Calculated properties

- Tl₂V₃Y₃C₂ (No. 115): PET-OMat-S (machine-learned potential) second-order elastic constant C44 43.60 GPa, Poisson's ratio (Hill) 0.237, longitudinal sound speed in the polycrystalline material 4.562 km s⁻¹, speed of sound (shear waves, polycrystal) 2.679 km s⁻¹, elastic-constant Debye temperature T_D 331.8 K